K2WCl4F2 in C2/m / r²SCAN+U+rVV10 / hole mass (at 4° from the normal to the bc plane): 4.4 m_e / hole mass (along b): 11 m_e / hole mass (at 4° from c): 38 m_e
Sr(H$_{2}$PO$_{4}$)$_{2}$ in P1 / r²SCAN+rVV10 / hole mass (at 19° from [011]): 9.6 m_e / hole mass (at 10° from [101]): 23 m_e / hole mass (at 28° from a): 47 m_e
Na$_{3}$BiO$_{4}$ (sodium bismuth oxide) in P2/c / DFT-r2SCAN / hole mass (along [101]): 2.0 m_e / hole mass (along b): 33 m_e / hole mass (at 2° from [10−1]): 47 m_e
PrCoIrO$_{6}$ (praseodymium cobalt iridium oxide) in P312 / r²SCAN+U / hole mass (in the ab plane): 4.6 m_e / hole mass (along c): 3.2 m_e
LaMg$_{2}$CrN$_{4}$ (lanthanum magnesium chromium nitride) in Pmn2$_{1}$ / DFT-r2SCAN / hole mass (along a): 3.0 m_e / hole mass (along c): 4.3 m_e / hole mass (along b): 6.3 m_e
LaYS$_{3}$ (lanthanum yttrium sulfide) in Pnma / DFT-r2SCAN / hole mass (along a): 0.87 m_e / hole mass (along b): 1.1 m_e / hole mass (along c): 1.4 m_e
TlPb$_{2}$YCl$_{8}$ (thallium lead yttrium chloride) in P2/m / r²SCAN+rVV10 / hole mass (along b): 0.66 m_e / hole mass (at 7° from [10−1]): 2.9 m_e / hole mass (at 8° from [101]): 3.6 m_e
Ba$_{2}$NpTaO$_{6}$ (barium neptunium tantalum oxide) in C2/m / DFT-r2SCAN / hole mass (at 19° from the normal to the ab plane): 8.1 m_e / hole mass (along b): 25 m_e
C$_{2}$H$_{10}$Ga$_{2}$Ge$_{4}$N$_{2}$O$_{12}$ in P$\bar{1}$ / r²SCAN+rVV10 / hole mass (at 8° from [111]): 7.4 m_e / hole mass (at 11° from b): 12 m_e / hole mass (at 4° from [10−1]): 40 m_e
Tl2In2TeSe3 in Fmm2 / r²SCAN+rVV10 / hole mass (along b): 0.22 m_e / hole mass (along c): 0.61 m_e / hole mass (along a): 1.6 m_e
AgZrVO5 in C2/c / DFT-r2SCAN / hole mass (at 13° from the normal to the ab plane): 4.5 m_e / hole mass (along b): 6.8 m_e / hole mass (at 13° from a): 6.9 m_e
In(SeO3)F in P21/m / DFT-r2SCAN / hole mass (normal to the bc plane): 0.76 m_e / hole mass (along c): 4.7 m_e / hole mass (along b): 6.2 m_e